First-principles data

PET-OMat-S (machine-learned potential) predicts that Cd7STe6 [I-4m2, tetragonal] has an elastic stiffness c44 of 19.60 GPa, a ν_VRH of 0.327, a speed of sound (longitudinal, polycrystalline) of 3.196 km/s, a speed of sound (shear waves, polycrystal) of 1.619 km/s and a Debye temperature from elastic constants of 165.6 K.

MACE-MPA-0 (machine-learned potential) gives ZrNbInC (zirconium niobium indium carbide) [P-3m1, trigonal] an elastic stiffness c44 of 77.25 GPa, a ν_VRH of 0.273, a speed of sound (longitudinal, polycrystalline) of 5.780 km/s, a speed of sound (shear waves, polycrystal) of 3.231 km/s and a Debye temperature from elastic constants of 414.0 K.

PBEsol gives the Co-Zn compound Co3Zn4 [R-3m, rhombohedral] (constrained to the Ir3Zn4 lattice) (remark: doubtful: a control may not isolate what it is meant to, or may not be quite as described) an elastic stiffness c44 of 8.65 GPa and a largest local spin magnetic moment μ_spin of 1.422 μ_B.

r²SCAN predicts that Ca4HgPb2 [R-3m] has an elastic stiffness c44 of 24.83 GPa, a ν_VRH of 0.212, a speed of sound (longitudinal, polycrystalline) of 3.426 km/s, a speed of sound (shear waves, polycrystal) of 2.070 km/s and a Debye temperature from elastic constants of 214.4 K.

PET-OMat-S+D3(BJ) (machine-learned potential) gives CdGa2GeAs4 [I-42m, tetragonal] an elastic stiffness c44 of 39.04 GPa, a ν_VRH of 0.288, a speed of sound (longitudinal, polycrystalline) of 4.331 km/s, a speed of sound (shear waves, polycrystal) of 2.362 km/s and a Debye temperature from elastic constants of 271.5 K.

SevenNet-l3i5 (machine-learned potential) gives the Ag-Ni compound Ag8Ni [I4/mmm, tetragonal] an elastic stiffness c44 of 43.31 GPa, a ν_VRH of 0.373, a speed of sound (longitudinal, polycrystalline) of 3.858 km/s, a speed of sound (shear waves, polycrystal) of 1.739 km/s and a Debye temperature from elastic constants of 225.5 K.

PET-MAD-S 1.6 (machine-learned potential) gives CuGaSeS [P-4, tetragonal] an elastic stiffness c44 of 43.10 GPa, a ν_VRH of 0.307, a speed of sound (longitudinal, polycrystalline) of 4.726 km/s, a speed of sound (shear waves, polycrystal) of 2.495 km/s and a Debye temperature from elastic constants of 304.9 K.

PET-OMAD-S (machine-learned potential) predicts that In2AlSbAs2 [P-3m1, trigonal] has an elastic stiffness c44 of 35.00 GPa, a ν_VRH of 0.332, a speed of sound (longitudinal, polycrystalline) of 3.848 km/s, a speed of sound (shear waves, polycrystal) of 1.931 km/s and a Debye temperature from elastic constants of 228.1 K.

MACE-MPA-0 (machine-learned potential) gives the Y-Pt-Pd-In compound YPtPdIn [P6_3mc, hexagonal] an elastic stiffness c44 of 35.14 GPa, a ν_VRH of 0.334, a speed of sound (longitudinal, polycrystalline) of 3.917 km/s, a speed of sound (shear waves, polycrystal) of 1.954 km/s and a Debye temperature from elastic constants of 237.2 K.

PET-OMat-S (machine-learned potential) predicts that Mn2FeIr2CoAl2 [P-4m2] has an elastic stiffness c44 of 133.4 GPa, a ν_VRH of 0.293, a speed of sound (longitudinal, polycrystalline) of 5.476 km/s, a speed of sound (shear waves, polycrystal) of 2.964 km/s and a Debye temperature from elastic constants of 421.5 K.

MACE-MPA-0 (machine-learned potential) predicts that K2AgAuSe2 (potassium silver gold selenide) [P-6m2, hexagonal] has an elastic stiffness c44 of 9.56 GPa, a ν_VRH of 0.296, a speed of sound (longitudinal, polycrystalline) of 3.007 km/s, a speed of sound (shear waves, polycrystal) of 1.618 km/s and a Debye temperature from elastic constants of 175.4 K.

PET-OMAD-S (machine-learned potential) predicts that the Au-In-Sn compound Au2In2Sn [P-3m1, trigonal] has an elastic stiffness c44 of 10.73 GPa, a ν_VRH of 0.456, a speed of sound (longitudinal, polycrystalline) of 2.647 km/s, a speed of sound (shear waves, polycrystal) of 0.752 km/s and a Debye temperature from elastic constants of 89.49 K.

PET-OMat-S (machine-learned potential) gives MgZrTe2 (magnesium zirconium telluride) [P6_3/mmc, hexagonal] an elastic stiffness c44 of 45.72 GPa, a ν_VRH of 0.240, a speed of sound (longitudinal, polycrystalline) of 4.260 km/s, a speed of sound (shear waves, polycrystal) of 2.490 km/s and a Debye temperature from elastic constants of 280.1 K.

HISS gives ZrMnIrGe (zirconium manganese iridium germanide) [F-43m, cubic] an elastic stiffness c44 of 126.7 GPa, a ν_VRH of 0.272, a speed of sound (longitudinal, polycrystalline) of 5.713 km/s, a speed of sound (shear waves, polycrystal) of 3.196 km/s and a Debye temperature from elastic constants of 432.2 K.

PET-MAD-S 1.6 (machine-learned potential) gives Y2SnN (yttrium tin nitride) [P6_3/mmc, hexagonal] an elastic stiffness c44 of 63.11 GPa, a ν_VRH of 0.250, a speed of sound (longitudinal, polycrystalline) of 5.244 km/s, a speed of sound (shear waves, polycrystal) of 3.027 km/s and a Debye temperature from elastic constants of 364.1 K.

MACE-MPA-0 (machine-learned potential) predicts that MgPb3SnS5 (magnesium lead tin sulfide) [R3m, rhombohedral] has an elastic stiffness c44 of 35.70 GPa, a ν_VRH of 0.310, a speed of sound (longitudinal, polycrystalline) of 3.679 km/s, a speed of sound (shear waves, polycrystal) of 1.931 km/s and a Debye temperature from elastic constants of 220.4 K.

SevenNet-0 (machine-learned potential) gives RbNaMoF6 [P312] an elastic stiffness c44 of 7.45 GPa, a ν_VRH of 0.339, a speed of sound (longitudinal, polycrystalline) of 3.033 km/s, a speed of sound (shear waves, polycrystal) of 1.497 km/s and a Debye temperature from elastic constants of 185.3 K.

MACE-MPA-0 (machine-learned potential) predicts that tetragonal Lu2Ge2O7 has an elastic stiffness c44 of 50.86 GPa, a ν_VRH of 0.307, a speed of sound (longitudinal, polycrystalline) of 5.653 km/s, a speed of sound (shear waves, polycrystal) of 2.986 km/s and a Debye temperature from elastic constants of 425.7 K.

PBEsol gives Al4B2As5Sb [P3m1, trigonal] (constrained to the Ga4B2As5Sb lattice) an elastic stiffness c44 of 33.30 GPa, a ν_VRH of 0.281, a speed of sound (longitudinal, polycrystalline) of 5.685 km/s, a speed of sound (shear waves, polycrystal) of 3.137 km/s and a Debye temperature from elastic constants of 380.4 K.

SevenNet-l3i5+D3(BJ) (machine-learned potential) predicts that NaAlTiSe4 (sodium aluminum titanium selenide) [I-4, tetragonal] has an elastic stiffness c44 of 6.71 GPa, a ν_VRH of 0.395, a speed of sound (longitudinal, polycrystalline) of 2.712 km/s, a speed of sound (shear waves, polycrystal) of 1.130 km/s and a Debye temperature from elastic constants of 126.5 K.

SevenNet-l3i5 (machine-learned potential) predicts that Cs4RbAuO2Se [P4/mmm, tetragonal] has an elastic stiffness c44 of 3.45 GPa, a ν_VRH of 0.352, a speed of sound (longitudinal, polycrystalline) of 2.534 km/s, a speed of sound (shear waves, polycrystal) of 1.212 km/s and a Debye temperature from elastic constants of 120.7 K.

SevenNet-0 (machine-learned potential) predicts that HgBe4S5 (mercury beryllium sulfide) [I-4, tetragonal] has an elastic stiffness c44 of 46.52 GPa, a ν_VRH of 0.279, a speed of sound (longitudinal, polycrystalline) of 5.549 km/s, a speed of sound (shear waves, polycrystal) of 3.073 km/s and a Debye temperature from elastic constants of 401.5 K.

PET-OMat-S+D3(BJ) (machine-learned potential) predicts that ordered Mg0.5Cd0.5S0.875Se0.125 [P3m1, trigonal] has an elastic stiffness c44 of 14.45 GPa, a ν_VRH of 0.369, a speed of sound (longitudinal, polycrystalline) of 4.647 km/s, a speed of sound (shear waves, polycrystal) of 2.117 km/s and a Debye temperature from elastic constants of 245.7 K.

SevenNet-0 (machine-learned potential) gives Hf3Rh2CoAl3 [P-62m] (remark: doubtful: it relaxed to a cell whose proportions differ from the given one's by over 8%) an elastic stiffness c44 of 43.56 GPa, a ν_VRH of 0.422, a speed of sound (longitudinal, polycrystalline) of 4.262 km/s, a speed of sound (shear waves, polycrystal) of 1.564 km/s and a Debye temperature from elastic constants of 208.2 K.